Computed values

transition-state theory on r²SCAN+rVV10 gives the reaction Mg-O + HF → Mg-F + H-O of one molecule with one Mg-O bond in amorphous-phase MgAl2O4 (at one 2.01 Å bond picked for a low transition state, with the attacked Mg bonded to 5 O, and the leaving O to 2 Al and 1 Mg at angles of 98° and 151° to the bond) (remark: not checked against measurements; a learned potential made the glass; other bonds change too; may be several orders of magnitude too high; the search is unsure in glasses with a metal; the attacked bond doesn't fully break; no tunnelling or back reaction) a log10(r/s⁻¹) for the per-bond rate r at 25 °C and an equilibrium gas pressure of 1 bar of 10.5. DD-RSH-CAM predicts that Mn replacing Cd (Mn_Cd) in zinc blende CdTe (space group F-43m, no. 216) (remark: this method missed its lab check) has an only stable charge state of 0.00 e.